In₃GaSb₄ (I4̄2m); r2SCAN; lattice constant a 6.454 angstrom; c-axis length 25.76 angstrom; density 5.579 g/cm^3; average nearest-neighbor distance 2.738 angstrom; minimum distance from Sb to its nearest neighbors 2.680 angstrom; longest Sb–neighbour distance in the first coordination sphere 2.841 angstrom